Compound, Symmetry, System, Theory, Remark, Result
RuHOF3 + H → RuOF3 + H2 reaction with all species adsorbed on Ru(0001), -, -, RPBE//rev-vdW-DF2, this method puts whole depositions too far uphill, reaction energy with each species adsorbed separately 0.13 eV
"bare Mo(110) versus 4H-SiC(0001), with one OH on each top Si atom", -, "initial uptake of MoO2Cl2 with no inhibitor, precursor partial pressure 10 Pa", transition-state theory on r2SCAN+rVV10 (no better than guessing on published processes), "this method missed its lab check on sticking probabilities; first steps on ideal surfaces, not a film's selectivity; this approach missed its lab check on selectivity; uptake on Mo(110) may be too high; uptake on hydroxylated SiC is rough", log₁₀ of the uptake-rate ratio of Mo(110) to hydroxylated SiC at 250 °C 8.4; log₁₀ of the uptake-rate ratio of Mo(110) to hydroxylated SiC at 400 °C 7.8; log₁₀ of the uptake-rate ratio of Mo(110) to hydroxylated SiC at 550 °C 7.5
α-cristobalite SiO2(101) with 4.9 single silanols per nm², -, "loss peak (mostly the O-H stretch of OH bonded to Si) in the infrared difference spectrum (after less before, reacting groups only, field normal to the surface, 20 cm-1 line width) of the step Mo(CO)6 → Mo(CO)5* + CO, 1.6 nm² cell", r2SCAN+rVV10, such values missed their lab check in r2SCAN+rVV10; the product may have lower forms, ω_harm 3773 cm⁻¹
m-HfO2, -, "arsenic atom occupying an oxygen lattice site (AsO), 3-fold Hf-coordinated O site, mean distance 2.08 Å, total magnetic moment 1 μB for q = 0 and 0 μB for q = -1", DFT-HSE06, "one charge is never the lowest (negative U); the host also self-traps holes; such barriers missed their lab check, and real ones can be far lower", hole capture barrier from Marcus theory (initial charge state -1) 1.70 eV
S at the Σ3 (111)[1-10] symmetric tilt grain boundary in fcc Cu, -, one solute atom per 0.66 nm², DFT-PBEsol, the same calculation in r2SCAN missed its lab check, "E_seg at the most favorable segregation site, relative to a substitutional site in bulk Cu (negative if bound) -0.02 eV"
aqueous cleavage of the Si-N bond of SiCl(OH)2-NHSiH3 (a cluster model of nitride with leftover Cl) by H3PO4, -, "1 M etchant, 3 more waters treated explicitly, associative channel", PBE0-D3(BJ)/SMD//B3LYP-D4, this method missed its lab check; the change with temperature is unreliable; ωB97M-V's Si-N barriers are far below those from measured etch rates, common logarithm of the transition-state theory (TST) rate per bond per second in 1 molar etchant at 80 °C 5.0; common logarithm of the transition-state theory (TST) rate per bond per second in 1 molar etchant at 160 °C 4.4
cubic W, "Im-3m, No. 229", "screw dislocation with Burgers vector 1/2⟨111⟩, b = 1/2⟨111⟩, line direction ⟨111⟩, dislocation dipole array with core separation 24 Å", DFT-PBEsol, not checked against measurements, "minimum Voronoi atomic volume deviation from the bulk value in the core region 0.1 %; upper limit of the per-atom Voronoi volume change with respect to the perfect crystal, core region 3.4 %"
aqueous [CdF4]²⁻, -, "tetrahedral, singlet", B3LYP-D4/C-PCM with no outer waters, -, zero-point vibrational energy (ZPVE) 10.7 kJ/mol; harmonic νs(Cd–L) 386 cm⁻¹; coordination number of Cd 4